Simulation summary

Rb2Au2I5Cl [#8], (100) in-plane biaxial strain of -3% / DFT-PBEsol / atomic volume 35.7 Å³/atom
La3Ta2N3O4 [I-4m2], -0.75% uniaxial strain along [110] / DFT-PBEsol / D(E) averaged from about 0.4 eV below to about 0.4 eV above EF 0.258 states/eV per atom / E(ε) − E(0) 0.495 meV atom⁻¹ / axial stress under uniaxial loading (tensile positive) -1.452 GPa
ZrTi3O8 [Immm], +2% biaxial strain in the (001) plane / GFN1-xTB (tight binding) (remark: doubtful) / electron effective mass 1.60 m_0
Ga2V2O7 [#227] / DFT-r2SCAN / total magnetic moment per atom 0.00 μ_B/atom